Calculated properties

compound & space group & method & volume [Å³/atom] \\
\hline
InY$_4$S$_3$ & I4/mmm & r2SCAN+SOC & 23 \\